Calculated properties

PBEsol run on orthorhombic PdAgCuO4 [Imma, orthorhombic], (001) in-plane biaxial strain of +0.5% finished: volume per atom = 11.7 Å3/atom
HSE06 run on orthorhombic Ti5Si [Cmmm, orthorhombic] finished: volume per atom = 16.1 Å3/atom